Calculated properties

revPBE run on trigonal Au3Ag2Cu2Sn2 (P3m1) finished: D(E) averaged from about 0.2 eV below to about 0.2 eV above EF = 0.257 states/eV per atom